When the gas-phase reaction Sn(NEtMe)4 + NH3 → Sn(NH2)(NEtMe)3 + HNEtMe is calculated with transition-state theory on ωB97M-V//PBE0-D3(BJ) (remark: not checked against measurements; the barrier from the reactants' complex may be much higher), the log10 of the effective first-order rate constant in s⁻¹ for 100 Pa of coreactant at 200 °C is -3.2, the log10 of the effective first-order rate constant in s⁻¹ for 100 Pa of coreactant at 300 °C is -2.3 and the log10 of the effective first-order rate constant in s⁻¹ for 100 Pa of coreactant at 400 °C is -1.7. We ran transition-state theory on ωB97M-V on the gas-phase reaction Cu(hfac)(vtms) + H2 → CuH(vtms) + Hhfac (hfac: hexafluoroacetylacetonato, vtms: vinyltrimethylsilane) (remark: not checked against measurements; the saddle lies below the separated products; oxidative addition wasn't searched) and found that its log10 of the effective first-order rate constant in s⁻¹ for 100 Pa of coreactant at 200 °C is -9.2, its log10 of the effective first-order rate constant in s⁻¹ for 100 Pa of coreactant at 300 °C is -6.9 and its log10 of the effective first-order rate constant in s⁻¹ for 100 Pa of coreactant at 400 °C is -5.3.